{"formula": "pentamolybdenum trisilicide (Mo5Si3)", "sg": "No. 140", "case": "silicon-site vacancy, site of multiplicity 8 and symmetry m.2m", "xc": "r2SCAN + dilute-defect thermodynamics with r2SCAN vibrations", "remark": "this method missed its lab check on diffusion in compounds", "log10 of the equilibrium defect concentration per lattice site at 400 °C in the stoichiometric crystal": -16.1, "log10 of the equilibrium defect concentration per lattice site at 400 °C with 0.2 at.% excess Mo": -12.1, "log10 of the equilibrium defect concentration per lattice site at 400 °C with 0.2 at.% excess Si": -20.6}
{"formula": "splitting of chemisorbed CH2C(CH2)C(CH2)CH2 into adsorbed CH2C(CH)C(CH2)CH2 and a hydrogen adatom on Al-terminated RuAl(100)", "xc": "rev-vdW-DF2", "C-H separation at the saddle point for the dissociating bond [angstrom]": 1.50, "magnitude of the imaginary frequency at the transition state in the rigid-slab approximation [cm⁻¹]": 1119, "net QTAIM charge on the adsorbate in the transition state [e]": -2.52, "zero-point energy correction to the forward activation energy [eV]": -0.18}